Computed values

Compound & Space group & System & Method & Result \\
\hline
orthorhombic MgCoF4 & Cmmm, No. 65 & (0 1 0) surface, 13.2 Å film & PBEsol & mean distance to the closest neighbouring atom 1.978 Å; film thickness measured between the outermost atomic centers 12.64 Å; minimum distance between any two atoms 1.918 Å \\
In2AsSb & P3m1 & (11-20) surface, 4.4 Å film & PBEsol & mean distance to the closest neighbouring atom 2.639 Å; film thickness measured between the outermost atomic centers 3.092 Å; minimum distance between any two atoms 2.589 Å \\
tetragonal NiCuAl2 & P4/mmm, No. 123 & (1 1 0) surface, 4.1 Å film & PBEsol & mean distance to the closest neighbouring atom 2.463 Å; film thickness measured between the outermost atomic centers 2.139 Å; minimum distance between any two atoms 2.433 Å \\
Mo & Im-3m & (110) surface, 8.9 Å film & PBE & mean distance to the closest neighbouring atom 2.659 Å; film thickness measured between the outermost atomic centers 6.530 Å; minimum distance between any two atoms 2.659 Å \\
Al2Cu & Immm & (110) surface, 4.5 Å film & PBE & mean distance to the closest neighbouring atom 2.694 Å; film thickness measured between the outermost atomic centers 2.430 Å; minimum distance between any two atoms 2.694 Å \\
tetragonal yttrium nickel borocarbide (YNi2B2C) & I4/mmm, No. 139 & (1 0 0) surface, 3.5 Å film & PBE & mean distance to the closest neighbouring atom 1.808 Å; film thickness measured between the outermost atomic centers 1.924 Å; minimum distance between any two atoms 1.470 Å \\
hexagonal hafnium nitride (HfN) & P6_3/mmc, No. 194 & (10-10) surface, 5.5 Å film & PBE & mean distance to the closest neighbouring atom 2.184 Å; film thickness measured between the outermost atomic centers 4.019 Å; minimum distance between any two atoms 2.163 Å \\
hexagonal InCu2Sb & P-6m2, No. 187 & (11-20) surface, 12.6 Å film & PBE & mean distance to the closest neighbouring atom 2.608 Å; film thickness measured between the outermost atomic centers 10.41 Å; minimum distance between any two atoms 2.500 Å \\
orthorhombic ordered NbAs0.5P0.5 & Imm2, No. 44 & (1 0 0) surface, 10.0 Å film & LDA & mean distance to the closest neighbouring atom 2.469 Å; film thickness measured between the outermost atomic centers 8.558 Å; minimum distance between any two atoms 2.350 Å \\
hexagonal bismuth tellurochloride (BiTeCl) & P6_3mc, No. 186 & isolated sheet, 3 layers & PBE+D3(BJ) & mean distance to the closest neighbouring atom 2.970 Å; thickness d from the bottommost to the topmost atom 15.94 Å; mean layer spacing 6.271 Å \\
monoclinic magnesium metasilicate (MgSiO3) & C2/m, No. 12 & (1 0 0) surface, 10.3 Å film & PBEsol & mean distance to the closest neighbouring atom 1.774 Å; film thickness measured between the outermost atomic centers 9.231 Å; minimum distance between any two atoms 1.625 Å \\
GeSb2Se2Te2 & R3m & sheet, 2 layers & rev-vdW-DF2 & mean distance to the closest neighbouring atom 2.877 Å; thickness d from the bottommost to the topmost atom 24.44 Å; mean layer spacing 13.51 Å \\
orthorhombic CoNi2Si6 & Immm, No. 71 & (1 0 0) surface, 7.6 Å film & PBE & mean distance to the closest neighbouring atom 2.328 Å; film thickness measured between the outermost atomic centers 5.848 Å; minimum distance between any two atoms 2.278 Å \\
orthorhombic PtNiGeSi & Pmn2_1, No. 31 & (1 0 0) surface, 5.3 Å film & PBEsol & mean distance to the closest neighbouring atom 2.317 Å; film thickness measured between the outermost atomic centers 3.568 Å; minimum distance between any two atoms 2.227 Å \\
tetragonal dicobalt boride (Co2B) & I4/mcm, No. 140 & (1 0 1) surface, 8.1 Å film & PBE & mean distance to the closest neighbouring atom 2.068 Å; film thickness measured between the outermost atomic centers 6.836 Å; minimum distance between any two atoms 2.017 Å \\
TaTiC2 & P4/mmm & (110) surface, 6.6 Å film & PBEsol & mean distance to the closest neighbouring atom 2.131 Å; film thickness measured between the outermost atomic centers 4.485 Å; minimum distance between any two atoms 2.069 Å \\